| compound | space group | method | magnetic moment [μB/atom] |
|---|---|---|---|
| Ca7Co3O10 | P1 | r2SCAN+U | 0.15 |